We ran transition-state theory on HSE06-D3(BJ)//r2SCAN+rVV10 on the etch step (*Ge)2GeF2 + H2O(g) → (*Ge)GeF2(OH) + *GeH (H2O breaking the Ge-Ge back bond; once the site has reacted with 1 HF) on hydrogen-terminated germanium (111) with one Ge-H bond per top-layer atom (in-plane cell area of 1.25 nm²) (remark: r2SCAN+rVV10 missed its lab check on barriers) and found that its base-10 logarithm of the reaction rate in s⁻¹ per unoccupied site, starting from the gaseous reactant at 1 Torr and 25 °C is -18.9, its base-10 logarithm of the reaction rate in s⁻¹ per unoccupied site, starting from the gaseous reactant at 1 Torr and 250 °C is -9.9, its base-10 logarithm of the reaction rate in s⁻¹ per unoccupied site, starting from the gaseous reactant at 1 Torr and 600 °C is -4.9, its log₁₀ of the surface reaction rate constant k (s⁻¹) from the adsorbed state at 25 °C is -13.4 and its log₁₀ of the surface reaction rate constant k (s⁻¹) from the adsorbed state at 250 °C is -2.7.

We ran transition-state theory on rev-vdW-DF2//r2SCAN+rVV10 on the etch step (*O)3Si(OSi(CH3)3) + H2O(g) → (*O)2Si(OH)(OSi(CH3)3) + *OH (H2O breaking the Si-O back bond) on amorphous SiO2 bearing 2.1 trimethylsiloxy groups and 2.1 OH groups per nm² (four-coordinate Si site, Si-O = 1.59/1.61/1.65/1.65 Å in the initial state, 1.65 Å bond dissociates, 1.45 nm² periodic cell) (remark: r2SCAN+rVV10 missed its lab check on barriers; one patch of a glass that a learned potential made; one site of one small amorphous model) and found that its base-10 logarithm of the reaction rate in s⁻¹ per unoccupied site, starting from the gaseous reactant at 1 Torr and 25 °C is -11.2, its base-10 logarithm of the reaction rate in s⁻¹ per unoccupied site, starting from the gaseous reactant at 1 Torr and 250 °C is -5.8, its base-10 logarithm of the reaction rate in s⁻¹ per unoccupied site, starting from the gaseous reactant at 1 Torr and 600 °C is -2.8, its log₁₀ of the surface reaction rate constant k (s⁻¹) from the adsorbed state at 25 °C is -5.8, its log₁₀ of the surface reaction rate constant k (s⁻¹) from the adsorbed state at 250 °C is 1.3 and its log₁₀ of the surface reaction rate constant k (s⁻¹) from the adsorbed state at 600 °C is 5.1.